cubic HfP2O7 (space group Pa-3, no. 205) by r2SCAN shifted to the HSE06 gap -> lowest photon energy with direct absorption coefficient α_dir ≥ 10 μm⁻¹ 7.62 eV, 589 nm absorption coefficient due to k-conserving transitions 0.00 per μm, ideal solar cell efficiency η (thickness L = 0.5 μm, direct absorption) 0.0 %
Hg1 I6 Tl4 (space group P4/mnc, no. 128) by r2SCAN+rVV10 -> hole effective mass in the ab plane 0.55 mₑ, hole effective mass along the c axis 0.54 mₑ